DFT results

crystal	space group	system	functional	result
Mg2ZnF6	P-31m	temperature: 300	Boltzmann equation in PET-MAD, on a structure that the potential relaxed and DFT didn't	mean lattice thermal conductivity at 300 K by the Boltzmann equation in a learned potential 7.74 W/(m K); lattice thermal conductivity in its best direction at 300 K by the Boltzmann equation in a learned potential 8.08 W/(m K); lattice thermal conductivity in its worst direction at 300 K by the Boltzmann equation in a learned potential 7.05 W/(m K); ratio of the best direction's lattice thermal conductivity to the worst's at 300 K by the Boltzmann equation in a learned potential 1.15; mean lattice thermal conductivity with one isotope of each element at 300 K by the Boltzmann equation in a learned potential 7.82 W/(m K); mean width of the phonons, as a share of their frequency, at 300 K by the Boltzmann equation in a learned potential 2.00 %
Sr6La2Al4O15	Cc	temperature: 300	Boltzmann equation in PET-MAD, on a structure that the potential relaxed and DFT didn't	mean lattice thermal conductivity at 300 K by the Boltzmann equation in a learned potential 0.97 W/(m K); lattice thermal conductivity in its worst direction at 300 K by the Boltzmann equation in a learned potential 0.88 W/(m K); ratio of the best direction's lattice thermal conductivity to the worst's at 300 K by the Boltzmann equation in a learned potential 1.18; mean lattice thermal conductivity with one isotope of each element at 300 K by the Boltzmann equation in a learned potential 0.97 W/(m K); mean width of the phonons, as a share of their frequency, at 300 K by the Boltzmann equation in a learned potential 5.02 %; share of the lattice thermal conductivity that is tunnelling between modes at 300 K by the Boltzmann equation in a learned potential 66.08 %